Calculated properties

cubic Fe8NiCo3 in Pm-3m; SCAN (remark: doubtful: it includes the strain energy of another functional's geometry); E_form: 0.40 eV atom⁻¹
Cr3MnGaAl in P4mm; PET-OMat-S (machine-learned potential); E_form: -0.11 eV atom⁻¹